Simulation summary

| formula | space group | system | functional | remark | formation energy [eV atom⁻¹] |
|---|---|---|---|---|---|
| CoCuNi | #156 | - | r2SCAN | doubtful: it includes the strain energy of another functional's geometry | 0.1 |
| La$_4$PdPt$_3$Si$_4$ | #1 | P1 ordered phase | PET-OMat-S (machine-learned potential) | - | -1.1 |
| AgAlCuSc | #216 | - | PBEsol | - | -0.4 |
| FeMn$_2$Si$_2$ | #71 | - | r2SCAN | - | -0.2 |
| CuGaMg$_4$ | #97 | - | PET-OMAD-S (machine-learned potential) | - | -0.1 |
| Fe$_2$Hf$_3$Ni | #139 | - | PBEsol | - | -0.4 |
| BaGe$_2$Ni | #63 | - | PBEsol | - | -0.5 |
| Hg$_2$Pb$_3$S$_4$Se | #160 | - | MACE-MPA-0+D3(BJ) (machine-learned potential) | - | -0.4 |
| S$_7$TaY$_3$ | #63 | - | revTPSS | doubtful: it includes the strain energy of another functional's geometry | -1.7 |
| HfSiZr | #139 | - | PET-OMat-S (machine-learned potential) | - | -0.6 |
| Ca2CdSb2 | Cmc21 | - | r2SCAN | - | -1.0 |
| C$_4$Mo$_3$Ti$_3$ | #156 | - | PET-OMat-S (machine-learned potential) | - | -0.3 |
| N$_3$OTaY$_2$ | #71 | - | LAK | doubtful: it includes the strain energy of another functional's geometry | -2.0 |
| Ga$_{12}$Y | #225 | - | optB86b-vdW | - | 0.1 |
| MgSi$_{12}$ | - | two-dimensional structure | r2SCAN | - | 0.6 |
| Cu$_4$MgY | #216 | - | PET-MAD-S 1.6 (machine-learned potential) | - | -0.2 |
| Ti2FePd9 | P4/mmm | - | optPBE-vdW | doubtful: it includes the strain energy of another functional's geometry | -0.4 |
| La$_2$Pd$_4$Ru$_3$ | #69 | - | MACE-MPA-0 (machine-learned potential) | - | -0.3 |
| L12 GePt$_3$ | - | - | r2SCAN | - | -0.2 |
| AuMo$_3$ | #223 | - | LDA | doubtful: it includes the strain energy of another functional's geometry | 0.1 |
| Al$_5$PtTi$_4$ | #123 | - | PBEsol | - | -0.5 |
| MgRh$_2$Ta | #225 | - | r2SCAN | - | -0.6 |
| Au4In | Imma | - | LDA | doubtful: it includes the strain energy of another functional's geometry | -0.1 |
| MoNb$_2$S$_6$ | - | two-dimensional structure | MACE-MPA-0 (machine-learned potential) | - | -1.0 |